Calculated properties

SG4 predicts that Sn2Te2Se (Cmc21) has an electronic density of states near the Fermi level (within about 0.2 eV) of 0.478 states/eV per atom.

r²SCAN+SOC predicts that Nb4Mo3Ni2 (P-3m1, #164) (-2.25% strain along [1-100], no Poisson relaxation) has an electronic density of states near the Fermi level (within about 0.2 eV) of 1.004 states/eV per atom.

WC predicts that Ag7Cu (Fm-3m) has an electronic density of states near the Fermi level (within about 0.2 eV) of 0.286 states/eV per atom.

SG4 predicts that PdHg2 (C2/m, #12) has an electronic density of states near the Fermi level (within about 0.2 eV) of 0.342 states/eV per atom.

SCAN predicts that CsCl-type PbSe (remark: doubtful) has an electronic density of states near the Fermi level (within about 0.2 eV) of 0.391 states/eV per atom.

DFT (r2SCAN) predicts that Ni5Si (Cmmm, #65) has an electronic density of states near the Fermi level (within about 0.2 eV) of 0.820 states/eV per atom, a spin polarisation near the Fermi level of -51.51 % and a maximum spin magnetic moment on a single atom of 0.404 μB.

DFT (PBEsol) predicts that Mg2Fe3In (R-3m, #166) has an electronic density of states near the Fermi level (within about 0.2 eV) of 0.883 states/eV per atom, a spin polarisation near the Fermi level of -46.11 %, a maximum spin magnetic moment on a single atom of 2.265 μB, a magnetocrystalline anisotropy per atom (positive favours an easy axis over an easy plane) of -0.201 meV atom⁻¹, a magnetocrystalline anisotropy constant K (K > 0 for an easy axis) of -2.074 MJ/m³ and an orbital moment m_orb of the most strongly magnetic element of 0.050 μB.

BEEF-vdW gives CoNi3Sn2 (P-3m1, #164) an electronic density of states near the Fermi level (within about 0.2 eV) of 0.682 states/eV per atom.

GAM predicts that CsRbIrCl4Br2 (I-4m2, #119) (+3.6% equibiaxial strain in (001), other strain components zero) (remark: doubtful: the average over energy may be far from the value at the Fermi level itself, and can even change the other way) has an electronic density of states near the Fermi level (within about 0.2 eV) of 0.791 states/eV per atom.

DFT (PBEsol) predicts that SrCrFeP2 (I-4m2) has an electronic density of states near the Fermi level (within about 0.2 eV) of 0.678 states/eV per atom, a spin polarisation near the Fermi level of -30.44 %, a Hill-averaged shear modulus G_H of 46.23 GPa, an E_VRH of 117.8 GPa, an elastic constant C11 of 168.2 GPa and an elastic constant C12 of 63.91 GPa.

DFT (PBEsol) gives CaRhCl6 (R-3, #148) an electronic density of states near the Fermi level (within about 0.2 eV) of 0.745 states/eV per atom.

DFT (LDA) predicts that Mo2Ag2NiAl3 (P4mm) has an electronic density of states near the Fermi level (within about 0.2 eV) of 0.908 states/eV per atom, a spin polarisation near the Fermi level of -4.91 % and a maximum spin magnetic moment on a single atom of 0.255 μB.

mBEEF gives BiSbAs2 (R3m, #160) an electronic density of states near the Fermi level (within about 0.2 eV) of 0.160 states/eV per atom and an avg. Fermi velocity v_F of 5.100 10⁵ m/s.

vdW-DF2 predicts that TiCo7 (Fm-3m, #225) (-0.75% biaxial strain parallel to (001)) has an electronic density of states near the Fermi level (within about 0.2 eV) of 1.361 states/eV per atom, a spin polarisation near the Fermi level of -31.05 % and a maximum spin magnetic moment on a single atom of 1.242 μB.

DFT (r2SCAN) gives V2Pd3Au3 (Fmmm, #69) (remark: doubtful) an electronic density of states near the Fermi level (within about 0.2 eV) of 0.537 states/eV per atom.

DFT (PBEsol) predicts that La2Ni2SnSiC2 (P4mm) has an electronic density of states near the Fermi level (within about 0.2 eV) of 0.479 states/eV per atom, a Hill-averaged shear modulus G_H of 48.78 GPa, an E_VRH of 128.5 GPa, an elastic constant C11 of 165.5 GPa, an elastic constant C12 of 91.14 GPa and an elastic constant C13 of 87.13 GPa.